Simulation summary

Compound, Symmetry, System, Method, Result
Sc2Cl2I3Br, P1, -, PET-OMat-S+D3(BJ) (machine-learned potential), E_f -1.9 eV/atom
Zn2MgSe3, I-4m2, (001)-plane biaxial strain: -2%, r²SCAN, unit-cell edge length a 3.984 Å; c lattice constant 17.73 Å; volumetric mass density 4.627 g cm⁻³; average nearest-neighbor distance 2.466 Å; shortest Mg–X distance (X in the first shell) 2.540 Å; longest Mg bond length in the first coordination shell 2.540 Å